First-principles data

## HfZrO4 (I41/a), neutral O interstitial, 24-atom cell
DFT-PBEsol results
largest displacement magnitude among host-lattice atoms: 0.674 Å

## CaSrNa$_{5}$P$_{3}$(100) slab (I-4m2), film thickness 7.4 Å
DFT-PBEsol results
remark: doubtful: the cell's symmetry or starting geometry may have kept it from a lower structure
E$_{vac}$ − E$_{F}$: 2.06 eV